Simulation summary

r2SCAN meta-GGA run on GaNaTe2, ultrathin sheet (remark: doubtful) finished: DOS near EF (about ±0.2 eV) = 0.282 states/eV per atom
DFT (PBEsol) run on HfZrCN in R3m, +3% biaxial strain in the (0001) plane, other dimensions held finished: DOS near EF (about ±0.2 eV) = 0.252 states/eV per atom, average electron speed at the Fermi level = 8.182 10⁵ m/s, elastic strain energy = 40.05 meV/atom, half-trace of the in-plane stress tensor (compression negative) = 16.80 GPa
DFT (PBEsol) run on NiPdSn2 in Pmc2_1, no. 26, +1.5% [010] uniaxial strain finished: DOS near EF (about ±0.2 eV) = 0.279 states/eV per atom, uniaxial tensile stress (negative in compression) = 0.871 GPa
r²SCAN+rVV10 run on CaCd2O4Sr in P4/mmm, no. 123 finished: DOS near EF (about ±0.2 eV) = 0.071 states/eV per atom
vdW-DF-cx run on W4Ni3 in Fmm2 finished: DOS near EF (about ±0.2 eV) = 0.841 states/eV per atom
DFT (PBE) run on IrNi2PdSi4 in Pm, no. 6 finished: DOS near EF (about ±0.2 eV) = 0.258 states/eV per atom
AM05 run on CCrNRu in P6_3mc, no. 186, under an applied pressure of 7.5 GPa finished: DOS near EF (about ±0.2 eV) = 0.637 states/eV per atom
DFT (PBEsol) run on Ag5NbSn2 in Pmm2, no. 25 finished: DOS near EF (about ±0.2 eV) = 0.528 states/eV per atom